DFT results

When LaOI (P4/nmm) is calculated with r2SCAN+rVV10, the computed monolayer bandgap Eg is 3.92 eV and the computed monolayer bandgap with SOC is 3.62 eV.
We ran HSE06 on Ge1 Se1 (R-3m, rhombohedral) and found that its computed monolayer bandgap Eg is 3.03 eV.
When CuS2Br (P21/c) is calculated with HSE06, the computed monolayer bandgap Eg is 1.90 eV.
We ran r2SCAN+rVV10 on Al1 O8 Te2 V1 (P2₁/c, monoclinic) and found that its computed monolayer bandgap Eg is 3.39 eV and its computed monolayer bandgap with SOC is 3.38 eV.
We ran HSE06 on In2 S5 (C2/c, monoclinic) and found that its computed monolayer bandgap Eg is 2.14 eV.
When AgV2F12 (P-1) is calculated with r2SCAN+rVV10, the computed monolayer bandgap Eg is 1.31 eV and the computed monolayer minimum same-spin direct bandgap is 1.40 eV.
When HfW2O8 (P-3m1) is calculated with HSE06, the computed monolayer bandgap Eg is 5.43 eV.
We ran HSE06 on F1 In1 (P4/nmm, tetragonal) and found that its computed monolayer bandgap Eg is 2.86 eV.